Computed values

formula, space group, system, theory, remark, result
non-crystalline In–Ga–Zn oxide with [In]:[Ga]:[Zn] = 1:3:2, -, "Zn atom (neighbours O at 2.02, 2.07, 2.12, 2.12 and 2.15 Å; nearest metal Zn at 3.02 Å; 4.41 Å from the defect) at interstitial H (charge 0; as H on metal; nearest metals Zn at 1.6 Å, Ga at 2.5 Å, Zn at 2.8 Å, Ga at 3.0 Å and In at 3.2 Å)", LAK on r2SCAN geometries, a learned potential made the glass; the structure isn't a minimum in HSE06; the isotropic part lacks core polarization; this form is never the stable one in HSE06, A_iso(⁶⁷Zn) -5.3 MHz; ⁶⁷Zn hyperfine principal value (smallest in magnitude) -4.7 MHz; zinc-67 principal hyperfine parameter A of intermediate magnitude -5.2 MHz; ⁶⁷Zn hyperfine coupling Azz (largest-magnitude principal value) -6.1 MHz
quartz (silica), P3₂21, "carbon–carbon complex (C_O–C_Si), charge -1, spin 1/2, about C1 symmetry, nucleus: O with 2 Si at 1.58 to 1.65 Å, 2.66 Å from the atom with the most spin", r2SCAN on HSE06 geometries, this charge is never the stable one; in a test radical the isotropic part was over 25% off the all-electron value, isotropic part of the ¹⁷O hyperfine tensor -11.9 MHz; anisotropic ¹⁷O hyperfine coupling constant b (A∥ = a + 2b) -2.99 MHz
gaseous ZnEt(OH)⁺, -, "doublet, cation of: ethyl(hydroxo)zinc", ωB97X-D3(BJ), -, Zn(center)–C(ligand) distance 2.125 angstrom; d(Zn–O) 1.751 angstrom; C–Zn–O angle 171 deg
F at the Σ11 (113)[1-10] symmetric tilt grain boundary in fcc Cu, -, one solute atom per 0.85 nm², DFT-PBEsol, the same calculation in r2SCAN missed its lab check, "E_seg,min (from a bulk Cu substitutional site, negative if bound) -0.43 eV"